{"formula": "hydroxylated m-ZrO₂(-111) (2.3 terminal OH, 2.3 bridging OH and 2.3 H₂O per nm²)", "case": "reaction O-H* + SiH3(NiPr2) → O-SiH3* + HNiPr2 (first ligand exchange), 1.33 nm² cell", "xc": "HSE06-D3(BJ)//r2SCAN+rVV10", "remark": "r2SCAN+rVV10 missed its lab check on barriers; other bonds change too; the path ends above the lowest product, and the step's own rise may be far lower", "E_a,overall incl. desorption (largest energy increase from any state to a later one) [eV]": 1.04}
{"formula": "α-cristobalite SiO2(101) with 4.9 NH2 per nm²", "case": "etch step (*O)2Si(OH)2 + H2O(g) + H2O(g) → (*O)Si(OH)3 + *OH + H2O(g) (H2O breaking the Si-O back bond, with a second H2O as the proton's relay; once the site has reacted with 1 H2O), 1.63 nm² cell", "xc": "HSE06-D3(BJ)//r2SCAN+rVV10", "remark": "r2SCAN+rVV10 missed its lab check on barriers; a better way to the gas may need less; a higher saddle may lie on the way; a lower path may exist; the surface is metastable, as it has a lower form", "effective activation energy E_a,eff (largest rise from any state to any subsequent state, desorption included) [eV]": 1.22}
{"formula": "H out-diffusion at the Al/Ru-terminated RuAl(110) surface", "case": "1.3 H atoms/nm², from its most stable site up to 2.15 Å deep to that on the surface", "xc": "rev-vdW-DF2", "remark": "not checked against measurements", "zero-point-exclusive overall barrier height [eV]": 0.00, "barrier zero-point correction ΔZPE [eV]": -0.07, "ν_0(300 °C) [s⁻¹]": 1.1e+13}
{"formula": "H-terminated Si(100)-(2×1) with one H per dimer atom", "case": "reaction Si-H* + InMe2(dmp) → Si-InMe(dmp)* + CH4 (ligand exchange on a hydrogen-ended surface; dmp = 3-dimethylaminopropyl), 1.18 nm² cell", "xc": "HSE06-D3(BJ)//r2SCAN+rVV10", "remark": "not checked against measurements; includes a rearrangement after desorption", "overall ΔE‡ including the desorption step (greatest rise from any state to any that follows it) [eV]": 1.29}
{"formula": "monoclinic HfO₂(-111) bearing 2.3 terminal OH and 2.3 bridging OH per nm² (hydroxylated)", "case": "reaction O-TiCl3* + H2O → O-TiCl2(OH)* + HCl (co-reactant's ligand exchange; following O-H* + TiCl4 → O-TiCl3* + HCl; the grafted Ti is bonded to two O of the surface), 1.31 nm² cell", "xc": "rev-vdW-DF2//r2SCAN+rVV10", "remark": "r2SCAN+rVV10 missed its lab check on barriers; a higher saddle may lie on the way; the barrier may be largely the molecule's release from another site; the path ends above the lowest product, and the step's own rise may be far lower; the products lie above the transition state; the saddle covers only part of the step", "overall ΔE‡ including the desorption step (greatest rise from any state to any that follows it) [eV]": 1.57}